DFT results

Task: estimate the one-shot HSE06 on r2SCAN+rVV10 orbitals and geometries result for an unsupported (1̄11) nanosheet comprising 5 cationic layers of m-Hf₀.₅Zr₀.₅O₂ (P21/c) (alternating planes of hafnium and zirconium, 2 by 1 cell, pristine surfaces) (remark: not checked against measurements; the k-mesh can miss a band edge).
Answer: mean IE of the two faces 7.58 eV, average electron affinity (EA) of the top and bottom surfaces 2.40 eV and calculated energy band gap (counting any surface states) 5.18 eV

Q: What does r2SCAN+rVV10 give for a Pca2_1 HfO₂ (001) slab in vacuum (8 cation layers) (polar along c, unpassivated, lateral cell optimized, areas and face polarities as cut) (remark: not checked against measurements; the film left that phase as it relaxed, and what it became depends on the search; the k-mesh can miss a band edge)?
A: The ionisation energy of the positively polarised face is 7.73 eV, the ionisation energy I of the surface with negative bound charge is 7.74 eV, the χ (P⁺ surface) is 3.28 eV, the P− surface electron affinity is 3.28 eV and the calculated energy band gap (counting any surface states) is 4.46 eV.

Task: estimate the r2SCAN+rVV10 result for a free-standing (101) film of 8 cation layers cut from polar orthorhombic (Pca21) ZrO2 (polar axis c, with 1 × (O replaced by 2 Cl) on each face per 37 Å² cell, faces named by its polarization as cut) (remark: not checked against measurements; the film left that phase as it relaxed, and what it became depends on the search; the k-mesh can miss a band edge).
Answer: ionisation energy of the positively polarised face 8.34 eV, ionisation energy I of the surface with negative bound charge 8.34 eV, χ (P⁺ surface) 4.39 eV, P− surface electron affinity 4.39 eV and calculated energy band gap (counting any surface states) 3.95 eV